| Formula | Case | Theory | Remark | Shift of the vacuum level by the adsorbate (relative to the adsorbate-free surface) [eV] |
|---|---|---|---|---|
| clean p(2×2)-reconstructed Si<sub>0.5</sub>Ge<sub>0.5</sub>(100) surface with asymmetric dimers | intact adsorbed Hf(NMe2)4, adsorbed at an areal density of 0.82/nm² | r2SCAN on r2SCAN+rVV10 geometries | one random arrangement of the alloy; a bond of the surface opens | -1.31 |
| (-111)-oriented monoclinic HfO<sub>2</sub> after surface hydroxylation (2.3 × 10¹⁴ terminal and 2.3 × 10¹⁴ bridging OH groups/cm²) | intact adsorbed TiI4, adsorbed at an areal density of 0.76/nm² | r2SCAN on r2SCAN+rVV10 geometries | a bond of the surface opens | 0.42 |
| p(2×2) asymmetric-dimer reconstruction of clean Si(100) | intact adsorbed SiH2(NEt2)2, adsorbed at an areal density of 0.42/nm² | r2SCAN on r2SCAN+rVV10 geometries | partly dissociated, with a bond stretched by over 18%; at best metastable, as a reacted form is lower | -0.80 |
| clean m-ZrO<sub>2</sub>(-111) | reacted Br2 (split into Br (on Zr) and Br (on O and Zr)), adsorbed at an areal density of 0.75/nm² | r2SCAN on r2SCAN+rVV10 geometries | other products may be lower | 0.24 |